Calculated properties

DFT (PBEsol) predicts that the (010) surface of InAl4P2As3 [Cm] (4.0 Å film) has an electron affinity χ of 3.8 eV.